Calculated properties

With r2SCAN, we obtain for SrPdGeN [P4/nmm, #129] a real relative permittivity (n² − k²) at 633 nm of 4.6 and an imaginary relative permittivity (2nk) at 633 nm of 5.2. With r2SCAN, we obtain for Mg2CoZn3 [R-3m] a bulk modulus B0 of 80 GPa. Calculations on Ag₆Al [R3̄, #148] with r2SCAN yield a reflectivity (450 nm) of 57 %, a reflectivity (550 nm) of 85 %, a reflectivity (633 nm) of 91 % and a reflectivity (650 nm) of 91 %. With r2SCAN, we obtain for rubidium ditungstate [P2₁/c, #14] a me* of 1.70 m0. With r2SCAN, we obtain for Pd₃Zn₇ [C2/m, #12] an E_form of -0.4 eV/atom. Calculations on Ti₅Sn₃B [P6₃/mcm, #193] with r2SCAN yield an average Bader volume of Ti of 11.5 Å³, an average Bader volume of Sn of 27.2 Å³ and an average Bader volume of B of 14.4 Å³. Calculations on Zr₂NiN [Cmcm, #63] with r2SCAN yield an occupation n_4d per Zr atom of 2.8, an occupied Zr 4d band centre relative to EF of -2.76 eV, an occupation n_3d per Ni atom of 8.8, an occupied Ni 3d band centre relative to EF of -2.00 eV, an occupation n_2p per N atom of 4.1 and an occupied N 2p band centre relative to EF of -4.98 eV. With r²SCAN+U, we obtain for Ba2InWO6 [I4/mmm] a single-crystal elastic constant C11 of 271 GPa, a single-crystal elastic constant C12 of 107 GPa, a single-crystal elastic constant C13 of 95.5 GPa, a single-crystal elastic constant C33 of 283 GPa, a single-crystal elastic constant C44 of 67.8 GPa and a single-crystal elastic constant C66 of 88.2 GPa. Calculations on Y₃Rh₂Ir [P4/mmm, #123] with r2SCAN yield an imaginary part of the dielectric constant due to interband transitions at 3 eV of 8.7 and an imaginary part of the dielectric constant due to interband transitions at 5 eV of 11. With r2SCAN, we obtain for Sr₃Sc₂O₅Se [P4/mmm, #123] an ab-plane hole mass of 0.72 m0. Calculations on BaNbF₆ [R3̄m, #166] with r2SCAN yield an E_form of -3.6 eV/atom. Calculations on cubic rubidium cadmium fluoride with r2SCAN yield a bulk modulus B0 of 66 GPa. Measurements on it find a bulk modulus of 61.4 GPa (adiabatic).